Computed values

YFeC (No. 131), lutetium incorporated on the yttrium sublattice (Lu_Y), substitution level 1/8 by PBEsol+DMFT => largest lasting moment of a d shell in the paramagnet 1.348 μB, largest instantaneous moment of a d shell 2.074 μB
CrPt₅As (No. 123), aluminum incorporated on the platinum sublattice (Al_Pt) (12-fold site), substitution level 1/20 by PBEsol+DMFT => largest lasting moment of a d shell in the paramagnet 3.702 μB, largest instantaneous moment of a d shell 3.900 μB
epsilon-titanium monoxide, lutetium incorporated on the titanium sublattice (Lu_Ti) (3-fold site), substitution level 1/18 by PBEsol+DMFT => largest lasting moment of a d shell in the paramagnet 0.050 μB, largest instantaneous moment of a d shell 1.488 μB
Mn₃FeAl₄ (No. 123), gallium incorporated on the iron sublattice (Ga_Fe), substitution level 1/4 by PBEsol+DMFT => largest lasting moment of a d shell in the paramagnet 2.392 μB, largest instantaneous moment of a d shell 2.838 μB
La2Co3PtAs4 (P-4m2) by PBEsol+DMFT => largest lasting moment of a d shell in the paramagnet 0.882 μB, largest instantaneous moment of a d shell 1.570 μB
Ni3Fe (P63/mmc), (0001) surface, 6.0 Å film by PBEsol+DMFT => largest lasting moment of a d shell in the paramagnet 2.731 μB, largest instantaneous moment of a d shell 2.882 μB
CaMnIn₄Se₈ (No. 160) by PBEsol+DMFT => largest lasting moment of a d shell in the paramagnet 4.450 μB, largest instantaneous moment of a d shell 4.497 μB
CoSn₄(100) surface (No. 125), 12.4 Å thick by PBEsol+DMFT => largest lasting moment of a d shell in the paramagnet 0.202 μB, largest instantaneous moment of a d shell 1.370 μB, mass enhancement of the quasiparticles 1.207